DFT results

PW91 predicts that Cd6SSe5 in C2/m has a formation energy from the elements of -0.5 eV per atom.
r2SCAN+rVV10 gives Ge2BiAsTe5 in P3m1 (remark: doubtful: it includes the strain energy of another functional's geometry) a formation energy from the elements of -0.1 eV per atom.
r2SCAN+rVV10 gives IrOTe in P3m1 a formation energy from the elements of -0.1 eV per atom.
LDA gives PdPtSbPb in P3m1 (remark: doubtful: it includes the strain energy of another functional's geometry) a formation energy from the elements of -0.4 eV per atom.
PBEsol gives ordered Hf0.5Zr0.25Ti0.25O2 in P-42m a formation energy from the elements of -3.5 eV per atom.
PBEsol predicts that FeRhNi2 in R-3m (remark: doubtful) has a formation energy from the elements of 0.1 eV per atom.
revPBE gives TiTaRu2 in Fm-3m a formation energy from the elements of -0.5 eV per atom.
WC gives NbWSi4 in C2/m (remark: doubtful: it includes the strain energy of another functional's geometry) a formation energy from the elements of -0.5 eV per atom.
PBEsol gives PdPtCo2O4 in C2/m a formation energy from the elements of -0.9 eV per atom.
LDA predicts that Pb2SSe in P4/nmm has a formation energy from the elements of -0.6 eV per atom.
PET-OMAD-S (machine-learned potential) gives Mg3Bi in Pm-3m a formation energy from the elements of -0.2 eV per atom.
LDA gives CdIn2Te4 in Ama2 (remark: doubtful: it includes the strain energy of another functional's geometry) a formation energy from the elements of -0.3 eV per atom.
MACE-MPA-0 (machine-learned potential) gives AuPb4 in Ccce a formation energy from the elements of 0.0 eV per atom.
PBE+D3 gives Ba3Pb2 in P43212 (remark: doubtful: it includes the strain energy of another functional's geometry) a formation energy from the elements of -0.6 eV per atom.
LAK predicts that ZrGe3O8 in Immm (remark: doubtful: it includes the strain energy of another functional's geometry) has a formation energy from the elements of -2.3 eV per atom.
MACE-MPA-0+D3(BJ) (machine-learned potential) predicts that La4S5O in Cm has a formation energy from the elements of -2.5 eV per atom.
PBE gives Zr2GeSiO8 in I-4 a formation energy from the elements of -2.9 eV per atom.
PBEsol gives Co4Ti3Al in Im-3m a formation energy from the elements of -0.5 eV per atom.
PBE predicts that Ru2CoPdSi8 in R-3m has a formation energy from the elements of -0.3 eV per atom.
revTPSS gives Sn2SbTaO6 in Pmm2 (remark: doubtful: it includes the strain energy of another functional's geometry) a formation energy from the elements of -1.6 eV per atom.
PBE+U gives Cs3Rb5MnO6 in Cc a formation energy from the elements of -1.4 eV per atom.
PBEsol gives ordered Al0.5Ga0.5As in Pm a formation energy from the elements of -0.4 eV per atom.
PBE predicts that TaVO5 in Cmmm has a formation energy from the elements of -2.4 eV per atom.
SevenNet-0 (machine-learned potential) predicts that Sc4AlN5 in I4/mmm has a formation energy from the elements of -1.8 eV per atom.